First-principles data

DD-PBE0 on HSE06 geometries run on 4H-SiC (P63mc, No. 186), Cl atom occupying a C lattice site neighboring an O interstitial defect, 4H polytype, charge 0, spin 1/2, on the quasi-cubic site of C, about Cs symmetry, nucleus: Si with 3 C at 1.85 Å, 1 Cl at 2.21 Å and 2 Si at 2.59 Å, with the most spin (remark: the isotropic part lacks core polarization) finished: ²⁹Si isotropic hyperfine coupling constant = -166 MHz, ²⁹Si anisotropic hyperfine parameter b (with A∥ = a + 2b) = -44.3 MHz
PBEsol on HSE06 geometries run on alpha-quartz SiO2 (P3221), Ga on Si's site, charge +1, spin 1, about C1 symmetry, nucleus: Si with 4 O at 1.58 to 1.69 Å, 1.69 Å from the atom with the most spin, the lower in isotropic coupling's size of 2 such (remark: HSE06, which gave the structure, may spread the hole too far; the isotropic part lacks core polarization) finished: ²⁹Si isotropic hyperfine coupling constant = 11.3 MHz, ²⁹Si anisotropic hyperfine parameter b (with A∥ = a + 2b) = 0.13 MHz